Simulation summary

DFT (PBE) gives tetragonal PTO ((001) in-plane biaxial strain of -3.6%, no out-of-plane cell relaxation) (remark: doubtful: it relaxed to a cell whose proportions differ from the given one's by over 8%) an energy difference ΔE with respect to the unstrained lattice of 32.41 meV per atom and a mean in-plane normal stress in the tension-positive convention of -11.18 GPa.